[DFT (PBE)] Mg6GaSb (space group P-6m2): density = 3.207 g/cm³, mean distance to the nearest neighbour = 3.084 Å, lattice constant a = 6.231 Å, lattice constant c = 5.194 Å, mean distance from the Mg site to its 12 nearest neighbours = 3.138 Å
[DFT (PBEsol)] cubic ScHfIr4 (space group F-43m, #216), on the lattice of ScHfCo4: density of states within about 0.2 eV of the Fermi level = 0.514 states/eV per atom
[PET-MAD-S 1.6+D3(BJ) (machine-learned potential)] rhombohedral ordered Ga0.5Al0.5P (space group R3m, #160): lowest optical phonon at the zone centre (negative if imaginary) = 92.95 cm⁻¹
[DFT (r2SCAN)] monoclinic ordered MgSe0.4Te0.6 (space group Cm, #8): density = 3.609 g/cm³, mean distance to the nearest neighbour = 2.664 Å, lattice constant a = 14.63 Å, lattice constant b = 4.426 Å, lattice constant c = 10.84 Å, β of the conventional cell = 119.8 °